Computed values

* SiC in Pnma: a calculation of effective masses (r2SCAN on HSE06's structure, without spin-orbit coupling) depth of the highest opposite-spin valence state below the valence band maximum 0.00 eV